Calculated properties

formula & symmetry & functional & result & lab value \\
\hline
MgPtCuIn3 & C2 & PBE & crystal density 8.66 g/cc; cohesion energy 3.20 eV atom⁻¹; DOS(E$_{F}$) 0.36 per eV per atom & - \\
γ-TiAl & P4/mmm & r2SCAN & shear modulus 79 GPa; Young modulus 195 GPa & TiAl (γ, P4/mmm): shear modulus 70.1 GPa, Young's modulus 170 GPa (approximate value) \\
CrCaLiF$_{6}$ & P$\bar{3}$1c, trigonal & r2SCAN & cathode specific energy vs. Li metal 653 Wh/kg & - \\
CoMgSi & P4$_{1}$22, tetragonal & r2SCAN & magnetic moment per atom 0.31 Bohr magnetons per atom & - \\
SnZn$_{3}$Mn$_{5}$Zr & Cm, monoclinic & r2SCAN+rVV10 & crystal density 7.20 g/cc; signed distance to the hull of all other phases (positive above) 105 meV per atom; cohesion energy 3.28 eV atom⁻¹; DOS(E$_{F}$) 0.47 per eV per atom & - \\
Ni$_{7}$CrC & F$\bar{4}$3m, cubic & PBE & maximum atomic magnetic moment μ$_{max}$ 2.84 μ_B; saturation magnetisation μ_0M_s 0.54 T; abs(P(E$_{F}$)) 14 %; energy change from FM to the most stable non-FM ordering 74 meV per magnetic atom & - \\
BeTiBN & P$\bar{3}$m1, trigonal & r2SCAN & formation energy from the elements -1.21 eV atom⁻¹ & - \\
Li2SrMg(PO4)2 & P-3 & G0W0 from r2SCAN & computed E$_{g}$,dir − E$_{g}$ (G0W0, no excitonic effects) 0.03 eV & - \\